DFT results

With r2SCAN+rVV10, we obtain for fluorinated anatase TiO2(101), with 5.2 terminal F and 5.2 bridging F per nm², after replacing 0.9 O per nm² by 2 F each (1.16 nm² cell) (remark: a rebuilt layer, which a real surface needn't reach; from a provisional projection) an average F–Ti ICOHP of added F bonded to 1 Ti of -6.46 eV and a mean ICOBI per F–Ti bond, added F with 1 Ti neighbors of 1.00.